Calculated properties

LaY2P3 (space group P-3m1, #164) | DFT-r2SCAN | volume-normalized absorption cross section of a small nanosphere in water (400–700 nm): 11 μm²/μm³ | volume-normalized absorption cross section of a small nanosphere in water (700–1350 nm): 4.4 μm²/μm³
YIrB (space group P-6m2, #187) | DFT-r2SCAN | formation energy from the elements: -0.75 eV per atom
Ti5TaFe6 (space group Cmmm) | r2SCAN + spin-orbit coupling | magnetocrystalline anisotropy energy per unit volume: 0.087 MJ/m³ | MCA energy: 0.0078 meV per magnetic atom | magnetization due to electron spin: 0.09 T
Ba2NiSbO6 (space group Fm-3m) | DFT-HSE06 | calculated spin-resolved band gap (one channel): 3.16 eV
Ni8Sb (space group I4/mmm, #139) | DFT-r2SCAN | number of 3d electrons per nickel atom in filled states: 8.9 | nickel 3d band centre (filled states only, Fermi level at zero): -2.13 eV | number of 5s electrons per antimony atom in filled states: 1.6 | antimony 5s band centre (filled states only, Fermi level at zero): -11.17 eV | number of 5p electrons per antimony atom in filled states: 3.6 | antimony 5p band centre (filled states only, Fermi level at zero): -5.53 eV
Ag2GeBr4 (space group Fdd2, #43) | r2SCAN+rVV10 shifted to the HSE06 gap | refractive index at 589 nm for light polarized along a: 2.44 | nb(589 nm): 2.40 | index of refraction for c-polarized light (589 nm): 2.37
Sc2Pt2Ga3Ge (space group Cm, #8) | DFT-r2SCAN | real part of the dielectric function at 633 nm: 3.5 | optical dielectric constant (imaginary part, 633 nm): 24
Ac2SiO4(CO3) (space group P-1, #2) | DFT-r2SCAN | ΔE_hull: 0.0 meV atom⁻¹ | E_coh per atom: 6.67 eV per atom | mass per unit volume: 6.59 g/cc | formation energy per atom including spin-orbit coupling: -3.104 eV per atom